Simulation summary

With r²SCAN+rVV10, we obtain for individual Sr atom on a free-standing 1H-WS₂ membrane with a defect cut from its upper face by removing one W and three S atoms bonded to it (adsorption site on approach from below) (remark: this method missed its lab check) a z (mid-plane of the sheet = 0) of -2.91 Å.
With r²SCAN+rVV10, we obtain for the band of the Si-O stretch of OH bonded to Si (2 modes per cell) at the reacting site after the step Ge-O-H* + Hf(NMe2)4 → Ge-O-Hf(NMe2)3* + HNMe2 (earlier: GeCl4 binds at O-H and loses Cl as HCl, then H2O replaces the grafted group's Cl with OH, releasing HCl (three times)) on (101)-oriented alpha-cristobalite SiO₂ with 4.9 Q3 Si-OH surface sites per nm² (cell area 1.6 nm²) (remark: such values missed their lab check in r2SCAN+rVV10; the product may have lower forms) a harmonic frequency ω of the band's lowest-frequency mode of 938 1/cm, a harmonic frequency ω of the band's highest-frequency mode of 955 1/cm, a harmonic frequency (E ⊥ surface) of 954 1/cm and a harmonic frequency for in-plane polarization of 941 1/cm.
Calculations on a surface Co atom (bonded to H and 7 Si, and to B of the adsorbate; 0.4 Å below the adsorbate-free surface's top heavy atom) beside intact adsorbed BH3 on bare CoSi₂(111) slab whose topmost trilayer is Si–Co–Si (0.91 nm⁻² coverage) with RPBE ΔSCF on r²SCAN+rVV10 geometries (remark: its lab check passed, but had no case like this; its calibration, in a metal, may not carry over) yield a binding energy of the Co 2p3/2 photoemission line (zero at the Fermi level, calibrated using one measured line) of 778.53 eV.
With HISS, we obtain for N on O's site with added H near the interface of amorphous Al2O3 on amorphous InGaZnO4 (0.6 Å into the amorphous InGaZnO4 from interface 2) (remark: one site in one model; includes a wider rearrangement of the stack; an unsure charge correction; the passivant doesn't stay bonded at the defect; not checked against measurements) a dissociation energy for release of a free H atom, defect charge q = +3 in both initial and final states of 3.77 eV and a dissociation energy for release of a free H atom, defect charge q = +2 in both initial and final states of 4.48 eV.
With rev-vdW-DF2, we obtain for Al(CH3CH(CH2)CH3)(N(CH3)2) adsorbed on Al-terminated D023-ZrAl3(110) a minimum bond length from adsorbed-species aluminum to surface zirconium of 2.84 Å, a minimum Al-Al bond length between adsorbate and surface of 2.85 Å, a minimum bond length from adsorbed-species nitrogen to surface aluminum of 2.00 Å, a d_Al–C of the adsorbed species of 2.00 Å, a maximum C-C bond length within the adsorbate of 1.54 Å and a d_Al–N of the adsorbed species of 1.99 Å.
With r²SCAN+rVV10, we obtain for a short-circuited TaN(111)/Al₀.₆₇Sc₀.₃₃N(0001)/TaN(111) capacitor with a wurtzite film and Ta-terminated electrodes (8 cation planes thick, ordered alloy with zigzag chains of the rarer cation, rock-salt TaN strained to fit the film, abrupt single-domain model, polarized from bottom to top, with one N moved from the film's outermost layer into the electrode at the top interface, one per 55 Å², neutral cell, planes counted from the interface that the polarization points away from) (remark: not checked against measurements; the electrode is strained by up to 5.4%; an electrode reconstructed; the defect may be spread over several sites) a N(EF) in cation plane 1 of 0.033 per eV per cation, a N(EF) in cation plane 2 of 0.0026 per eV per cation, a N(EF) in cation plane 3 of 0.00043 per eV per cation, a N(EF) in cation plane 4 of 0.00011 per eV per cation, a N(EF) in cation plane 5 of 0.00037 per eV per cation and a N(EF) in cation plane 6 of 0.0037 per eV per cation.
With r2SCAN, we obtain for Al on an interstitial site at the Shockley partial with a 90° angle between Burgers vector and dislocation line in Si (Fd3̄m) (Burgers vector 1/6⟨112⟩, line along ⟨110⟩, glide plane (111), core structure: glide set, with the single-period reconstruction, one defect per 15.4 Å of line) a dNN(Al), bulk, q = +1 of 2.48 Å and a Löwdin charge of Al in the bulk, charge state +1 of 0.24 e.
Calculations on hydrogenation of the surface acac ligand to Hacac* by CH₃OH*, leaving CH₃O*, on Rh(100) (Hacac: acetylacetone (enol), acac: acetylacetonate) with optB88-vdW//rev-vdW-DF2 (remark: not checked against measurements) yield a reaction energy with each species adsorbed separately of -0.37 eV.
With G0W0@ωB97X-D3(BJ)//ωB97X-D3(BJ), we obtain for gaseous RuF2(CO)2 (name: dicarbonyldifluororuthenium) (remark: not checked against measurements; a ground state's spin is unsure) an EB of occupied level 13 (numbered from the HOMO, degenerate levels grouped) of 34.2 eV and an EB of occupied level 14 (numbered from the HOMO, degenerate levels grouped) of 36.1 eV.
With r²SCAN+rVV10, we obtain for AlMe2(OiPr) adsorbed on θ-TaN(0001), with a full layer of NH in the places of the next N (coverage 1.12 per nm², intact) (remark: not checked against measurements; an idealized termination; counts from the monomer, though the vapour can be largely dimers) an adsorption energy (negative if bound) of -1.27 eV.
Calculations on the reaction Ir(cod)(Cp)* + O* → Ir(cyclo[CCHCHCHCH])(cod)* + OH* on Ir(111) precovered with 7.4 O per nm² (1.61 nm² cell, cod: 1,5-cyclooctadiene) with harmonic transition-state theory on r²SCAN+rVV10//rev-vdW-DF2 (remark: the same calculation in rev-vdW-DF2 missed its lab check on clean surfaces' barriers; a lower path, on which other bonds change too, may exist; may be too fast, as any rise to the separated fragments isn't counted) yield a log10 of the site-normalized forward rate constant in s⁻¹ at unit coverages, 200 °C of 5.6, a log10 of the site-normalized forward rate constant in s⁻¹ at unit coverages, 300 °C of 6.9 and a log10 of the site-normalized forward rate constant in s⁻¹ at unit coverages, 400 °C of 7.9.
Calculations on an In atom (with a share of the trapped electrons; neighbours O at 2.12, 2.16, 2.24 and 2.29 Å; nearest metal In at 3.07 Å; 1.69 Å from the defect) at an O vacancy (charge 0; the missing O was bonded to 4 In; nearest metals In at 1.7 Å, In at 1.9 Å, In at 2.3 Å, In at 2.4 Å and Ga at 3.5 Å) in amorphous InGaO_x (In/Ga = 2/1) with LAK ΔSCF on r²SCAN geometries (remark: not checked against measurements; a learned potential made the glass; it may ionize in a larger cell) yield an EB(In 3d) − ⟨EB(In 3d, defect-free film)⟩ of -0.14 eV.
Calculations on a Ga atom (with a share of the trapped electrons; neighbours O at 1.89, 1.93 and 1.96 Å; nearest metal Ga at 2.44 Å; 1.55 Å from the defect) at an O vacancy (charge 0; the missing O was bonded to 2 Ga and 1 Zn; nearest metals Ga at 1.6 Å, Ga at 1.9 Å, Zn at 2.6 Å, Ga at 3.0 Å and Ga at 3.1 Å) in amorphous oxide with a metal composition of In:Ga:Zn = 1:2:1 with HSE06 ΔSCF on r²SCAN geometries (remark: not checked against measurements; a learned potential made the glass) yield an EB(Ga 2p) − ⟨EB(Ga 2p, defect-free film)⟩ of -0.07 eV.
With HSE06, we obtain for Ti on Zn's site in Zn2SnO4 (P4122) (on the 4a site with 6 O neighbours at a mean 2.13 Å) (remark: less sure for a partly filled d or f shell; the host's gap may be too narrow; this method missed its lab check) a (+/2+) thermodynamic transition level above the valence band edge of 2.78 eV and a (+/2+) thermodynamic transition level below the conduction band edge of 0.53 eV.
Calculations on interstitial O near the interface of amorphous HfO2 on amorphous InGa3Zn2O8 (3.1 Å into the amorphous HfO2 from interface 1, bonded to 1 Hf + 2 O at charge +2, bonded to 4 Hf at charge -2) with HSE06 (remark: one site in one model; a metastable level; includes a wider rearrangement of the stack; the defect moves or rebonds away from this site; not converged with the cell's size; its depth differs with its charge; this method missed its lab check) yield a (0/-1) charge transition level above the VBM of amorphous InGa₃Zn₂O₈ of 2.32 eV, an E_CBM(a-InGa₃Zn₂O₈) − ε(0/-1) of 0.54 eV, a (0/-1) charge transition level above the VBM of amorphous HfO₂ of 1.80 eV, an E_CBM(a-HfO₂) − ε(0/-1) of 3.76 eV, a (-1/-2) charge transition level above the VBM of amorphous InGa₃Zn₂O₈ of 1.95 eV and an E_CBM(a-InGa₃Zn₂O₈) − ε(-1/-2) of 0.91 eV.
With HSE06, we obtain for an Au_In center in zinc-blende InP (charge +1, spin 3/2, about Td symmetry, nucleus: Au with 4 P at 2.45 to 2.46 Å, part of the defect and with the most spin) (remark: transition-metal guests' couplings missed their lab check; the ground state is unsure; the orbital term is left out, and may be large) a ¹⁹⁷Au hyperfine A-tensor eigenvalue closest to zero of -62.8 MHz, a principal component of the ¹⁹⁷Au HFC tensor with the middle absolute value of -62.8 MHz, a largest-magnitude principal value of the ¹⁹⁷Au hyperfine tensor of -62.8 MHz and a core-polarization term of ¹⁹⁷Au A_iso of -16.9 MHz.
Calculations on the reaction 2 Ni(iPr-dad)2(g) + 9/2 [AlH(CH3)2]2(g) → Ni2Al3(s) + 6 AlH2(CH3)(g) + 12 CH3CCH(g) + 8 HCN(g) + 41/2 H2(g) (iPr-dad: 1,4-diisopropyl-1,4-diazabutadiene) with RPBE//rev-vdW-DF2 (remark: this method missed its lab check, putting depositions too far uphill) yield a ZPE-uncorrected reaction energy (electronic energies only) of 42.31 eV, a ΔG_rxn (200 °C, each gas at 1 bar) of 8.05 eV, a ΔG_rxn (300 °C, each gas at 1 bar) of 2.20 eV and a ΔG_rxn (400 °C, each gas at 1 bar) of -3.66 eV.
Calculations on the noncentrosymmetric orthorhombic Pca2₁ polymorph of Hf₀.₅Zr₀.₅O₂ ((011) film with εxx = εyy = -1% in the film plane, one Hf₁₆Zr₁₆O₆₄ SQS supercell, homogeneous reversal, former spacer layers carrying the polarization afterwards and former polar layers acting as spacers) with r²SCAN+rVV10 yield a mean anion–cation relative displacement of 0.585 Å and an anion effective charge Z_eff averaged over its displacement of -1.97 e.
Calculations on the 12 O atoms (those within 4 Å of the defect) at an O vacancy (charge 0; the missing O was bonded to 3 Ga; nearest metals Ga at 1.5 Å, Ga at 1.6 Å, Ga at 2.6 Å, Ga at 3.5 Å and Zn at 3.5 Å) in amorphous oxide with a metal composition of In:Ga:Zn = 1:4:1 with r2SCAN (remark: not checked against measurements; a learned potential made the glass) yield an initial-state contribution to the mean oxygen 1s binding-energy shift from the same atoms in the absence of the defect of 0.00 eV.
Calculations on InP:B (F-43m, N_B = 6.1×10²⁰ cm⁻³, 3.12% of In sites) (neutral dopants in a periodic supercell, lattice constants fixed at the undoped r2SCAN+rVV10 values, without SOC) with HSE06 on r²SCAN geometries (remark: this method missed its lab check) yield a calculated dopant-induced band-gap change ΔEg between host-derived band edges of -0.152 eV.
With r²SCAN ΔSCF on r²SCAN+rVV10 geometries, we obtain for a C atom (bonded to H and 2 O) of intact adsorbed HCOOH on OH-terminated m-HfO₂(001) (7.6 bridging OH nm⁻²) (0.95 nm⁻² coverage) (remark: not checked against measurements; at best metastable, as a reacted form is lower; less sure, as electrons probably drifted into a level that the hole pulls down) a C 1s core-level shift relative to C bonded to H and 2 O in gas-phase HCOOH of -1.11 eV and a ΔBE_final(C 1s) vs. C bonded to H and 2 O in gas-phase HCOOH of -1.99 eV.
With HSE06 on r²SCAN geometries, we obtain for an In atom (bonded to 6 O; 4.00 Å from the defect) at an O vacancy holding one H (charge -1; as H on metal; the missing O was bonded to 1 In and 2 Ga; nearest metals Ga at 1.7 Å, Ga at 1.9 Å, In at 2.2 Å, In at 3.2 Å and Ga at 3.5 Å) in amorphous InGaO_x (In/Ga = 1/2) (remark: such values missed their lab check, which had only other elements; a learned potential made the glass; the structure isn't a minimum in HSE06; metals trap two of the electrons, and in HSE06 such forms are almost never as stable as charge +1) a ¹¹⁵In NQCC (C_Q) of 127 MHz.
With transition-state theory on r²SCAN+rVV10, we obtain for the reaction Si-C + CH3OH → Si-OCH3 + H-C of one molecule with one Si-C bond in amorphous silicon oxycarbide with 9% C and no H (modelled as Si42C10O64) (at one 1.95 Å bond picked as typical, with the attacked Si bonded to 2 O and 2 C, and the leaving C to 4 Si at angles of 96°, 103° and 127° to the bond) (remark: not checked against measurements; the glass is a bond-switching model; no tunnelling or back reaction) a log10(A/s⁻¹) at 900 °C (ZPE term included in A) of 11.1.
Calculations on a V_Se center in zinc-blende ZnSe (net spin moment: 0 μB for charge +2, 1 μB for charge +1) with HSE06 (remark: one charge is never the lowest (negative U); one vibration describes it poorly; from an extrapolated curve; such values missed their lab check) yield a Huang–Rhys factor in charge state +1, starting from the geometry of charge state +2 of 67.
Calculations on V_C–Mg_C in diamond (C) (net spin moment: 2 μB for charge -2, 1 μB for charge -3) with HISS (remark: an unsure charge correction; this method missed its lab check) yield a (3−/2−) thermodynamic transition level above the valence band edge of 4.55 eV and a (3−/2−) thermodynamic transition level below the conduction band edge of 1.46 eV.
Calculations on Mo on Zr's site in monoclinic ZrO2 (P21/c) (charge 0, spin 1, about C1 symmetry) with HSE06 yield a total net spin on molybdenum atoms of 1.63 electrons, a total net spin on oxygen atoms of 0.32 electrons and a total net spin on zirconium atoms of 0.04 electrons.
Calculations on tetragonal (P42/nmc) HfO2 with K on 6.25% of the cation sites and compensating vacancies on 4.69% of the O sites (stress-free, one quasi-random Hf30K2O61 cell) with PBEsol (remark: the same calculation in r2SCAN+rVV10 missed its lab check; the tetragonal cell is distorted, and is tetragonal only on average; the cell is held, and may deform if free) yield a ⟨ε^S⟩, static relative permittivity of 44.4, a smallest principal static relative permittivity, strain-clamped of 23.6, an intermediate principal clamped static permittivity ε^S of 27.9 and a largest principal static dielectric constant at fixed strain of 81.8.
Calculations on a Ga vacancy with added 3 H near the interface of SiO2 on the polar faces of GaN (at a depth of 3.3 Å in GaN, measured from interface 1 between its Ga face (0001) and SiO₂) with HSE06 (remark: one site in one model) yield a total spin magnetisation in charge state +1 of 1 μB and a maximum on-site spin moment from Hirshfeld partitioning, on N, charge state +1 of 0.73 μB.
Calculations on Ga on Si's site next to interstitial O in 4H-SiC (P63mc) (4H polytype, charge 0, spin 1/2, on the quasi-cubic site of Si, about Cs symmetry, nucleus: Ga with 3 C at 1.94 to 1.96 Å and 1 O at 2.01 Å, part of the defect, 2.45 Å from the atom with the most spin) with r²SCAN on HSE06 geometries yield a ⁶⁹Ga quadrupolar coupling constant CQ of 89.4 MHz and an atomic spin population (Voronoi partitioning) of 0.006 electrons.
Calculations on a Ga atom (bonded to 4 O; to 5 O without the defect; 2.50 Å from the defect) at an O vacancy (charge +2; the missing O was bonded to 2 Ga and 1 Zn; nearest metals Zn at 1.9 Å, Ga at 2.5 Å, Ga at 2.8 Å, Ga at 2.8 Å and Ga at 3.2 Å) in amorphous GaZnO_x (Ga/Zn = 2/1) with HSE06 on r²SCAN geometries (remark: such values missed their lab check; a learned potential made the glass; the sign means little, as η is near 1) yield a C_Q(⁷¹Ga) of 6.5 MHz.
Calculations on Ce on In's site in InAl3P4 (P-43m) (an ordered alloy) with DD-RSH-CAM (remark: a charge may not be stable; not checked against measurements) yield a most positive thermodynamically stable charge state of 1 e and a q_min (lowest stable charge state) of 0.00 e.
With HSE06 (relaxed in HSE06), we obtain for oxygen interstitial (O_i) in amorphous In-Zn oxide with In:Zn = 5:1 (site whose q = 0 optimized structure is a peroxide, cation distances 2.26 and 2.33 Å (both In) for one O, 2.06 Å (Zn), 2.29 Å (In) and 2.36 Å (In) for the other) (remark: a learned potential made the glass; not checked against measurements, and a related check on crystals missed; the RPA puts such levels lower in energy; one site in one model; includes a lasting rearrangement of the glass) a (2−/0) thermodynamic transition level below the conduction band edge of 0.55 eV.